Computed values

ZrTi₂MoZn₂ in #65 was studied in SevenNet-0 (machine-learned potential), where its shear modulus (VRH average) equals 13.46 GPa, its Young's modulus (Voigt–Reuss–Hill average) equals 39.01 GPa, its highest Γ-point phonon frequency of the simulation cell equals 211.4 cm^-1, its mixing enthalpy with respect to Cmmm Ti₃MoZn₂ and Cmmm Zr₃MoZn₂ equals 48.40 meV atom⁻¹, its ν_VRH equals 0.449 and its polycrystalline longitudinal elastic wave velocity vl equals 4.617 km s⁻¹.